Simulation summary

[HSE06 + spin-orbit coupling] NbLa2KO6 (#12), CB electrons: 600 K Seebeck coefficient when doped to 1e+18 carriers per cubic centimeter = -693 μV K⁻¹, 600 K Seebeck coefficient when doped to 1e+19 carriers per cubic centimeter = -494 μV K⁻¹, 600 K Seebeck coefficient when doped to 1e+20 carriers per cubic centimeter = -297 μV K⁻¹, 600 K Seebeck coefficient when doped to 1e+21 carriers per cubic centimeter = -106 μV K⁻¹
[DFT (r2SCAN)] ZnSrOTe (#186): highest phonon frequency ω_max = 584 cm-1, average phonon wavenumber = 184 cm-1, first-moment Debye temperature = 353 K, largest phonon band gap = 154 cm-1, vibrational zero-point energy = 34.2 meV atom⁻¹, gravimetric heat capacity at constant volume (298 K) = 0.308 J g⁻¹ K⁻¹
[DFT (r2SCAN)] K2Se2O7 (#15): conduction-band Fröhlich electron–phonon coupling constant = 4.18, binding energy of the electron polaron = 157 meV, polaron effective mass m*p (electron) = 2.0 m₀, hole Fröhlich parameter αh = 20.8, average longitudinal optical (LO) phonon energy = 36 meV
[hybrid DFT (HSE06)] TaLi2O3 (#12): electronic dielectric constant = 4.45, index of refraction (n) = 2.11, birefringence = 0.599, sub-bandgap reflectance = 0.127, electronic polarizability αe = 7.32 Å³ per formula unit
[DFT (r2SCAN)] RbZnBP2O8 (P-1) (remark: without LO-TO splitting): maximum zone-center phonon frequency (no LO-TO splitting) = 1191 cm-1
[DFT (r2SCAN)] stannite CZGeS (#121): hole Fröhlich coupling constant = 0.46, Fröhlich α for electrons = 0.23
[DFT (r2SCAN)] MgSnN2 (I-42d): highest phonon frequency ω_max = 707 cm-1, maximum ωLO(Γ) = 707 cm-1, average phonon wavenumber = 392 cm-1, first-moment Debye temperature = 752 K, largest phonon band gap = 100 cm-1, vibrational zero-point energy = 72.9 meV atom⁻¹
[DFT (r2SCAN)] CaAl2Si6O16 (P1): shortest Si–O bond length = 1.57 Å, shortest Al–O bond length = 1.68 Å, shortest Ca–O bond length = 2.28 Å
[hybrid DFT (HSE06)] CaSr5Se6 (#12): electronic dielectric constant = 4.69, index of refraction (n) = 2.17, birefringence = 0.005, sub-bandgap reflectance = 0.136, electronic polarizability αe = 46.8 Å³ per formula unit
[DFT (r2SCAN)] Bi2Se2S (#160): powder d_eff = 93.8 pm/V, d_max for E(2ω) ∥ E(ω) = 138 pm/V, Miller's ratio = 0.041 pm/V
[DFT (r2SCAN)] Mo2Tl3LiO8 (#186): maximum longitudinal piezoelectric coefficient e33* = 0.96 C/m2, effective d33 along the optimum direction = 32.4 pC/N, hydrostatic piezoelectric strain coefficient (magnitude) = 10.2 pC/N, maximum longitudinal piezoelectric voltage coefficient = 172 mV m/N, largest squared electromechanical coupling coefficient for thickness vibration = 11.9 %, square of the largest thickness-shear coupling factor k = 7.7 %
[r2SCAN and r2SCAN+rVV10] silver tetrathiotungstate (Ag2WS4) (#111): highest infrared-active longitudinal optical mode frequency = 433 cm-1
[HSE06 + spin-orbit coupling] indium metaphosphate (InP3O9) (#9), hole-type charge carriers (remark: The holes are so heavy that they may hop rather than move in bands, which the calculation assumes): 300 K Seebeck coefficient when doped to 1e+18 carriers per cubic centimeter = 718 μV K⁻¹, 300 K Seebeck coefficient when doped to 1e+19 carriers per cubic centimeter = 520 μV K⁻¹, 300 K Seebeck coefficient when doped to 1e+20 carriers per cubic centimeter = 323 μV K⁻¹, 300 K Seebeck coefficient when doped to 1e+21 carriers per cubic centimeter = 137 μV K⁻¹
[r2SCAN+U] chromous oxide (CrO) (#66), at T = 300 K: lattice thermal conductivity = 50 W m⁻¹ K⁻¹, phonon thermal conductivity of the isotopically pure crystal = 51 W m⁻¹ K⁻¹, phonon thermal conductivity κph in grains of size 100 nm = 25 W m⁻¹ K⁻¹, phonon thermal diffusivity Dph = 18 mm²/s, isochoric volumetric heat capacity = 2.71 MJ/(m³ K), anharmonic phonon linewidth as a percentage of phonon frequency (weighted by heat capacity) = 0.76
[r2SCAN + spin-orbit coupling] CuBiS2 (#62) (remark: The undoped crystal's own electrons and holes change the coefficient by 10 μV/K or more up to 10¹⁹ per cm³ at 600 K and up to 10²⁰ at 900 K, and the second set's often at heavier doping and lower temperature too. Those values, of which some even have their sign reversed, hang on the gap, and on giving electrons and holes the same relaxation time. r2SCAN usually makes a gap too narrow. HSE06 gives these bands a gap of 1.07 eV): σa/τ (undoped, 300 K) = 0.00011 ×10¹⁸ per Ω m s, σa/τ (undoped, 600 K) = 0.078 ×10¹⁸ per Ω m s, σa/τ (undoped, 900 K) = 0.91 ×10¹⁸ per Ω m s, undoped conductivity σ along lattice vector b divided by scattering time τ at 300 K = 6.5e-05 ×10¹⁸ per Ω m s, undoped conductivity σ along lattice vector b divided by scattering time τ at 600 K = 0.042 ×10¹⁸ per Ω m s, undoped conductivity σ along lattice vector b divided by scattering time τ at 900 K = 0.51 ×10¹⁸ per Ω m s
[HSE06 + spin-orbit coupling] Zn4SeS3 (#160), hole-type charge carriers: 300 K Seebeck coefficient when doped to 1e+18 carriers per cubic centimeter = 450 μV K⁻¹, 300 K Seebeck coefficient when doped to 1e+19 carriers per cubic centimeter = 253 μV K⁻¹, 300 K Seebeck coefficient when doped to 1e+20 carriers per cubic centimeter = 77 μV K⁻¹, 300 K Seebeck coefficient when doped to 1e+21 carriers per cubic centimeter = 33 μV K⁻¹